Computed values

Task: estimate the TPSS result for Nb2SeS (Pmm2) (3 + 3 superlattice).
Answer: density of states within about 0.4 eV of the Fermi energy 0.653 states/eV per atom

Q: What does DFT-LDA give for Ba1 Bi2 Ca1 Pt4 Sb2 (P21/m) (SL with (m, n) = (2, 2))?
A: The density of states within about 0.4 eV of the Fermi energy is 0.493 states/eV per atom.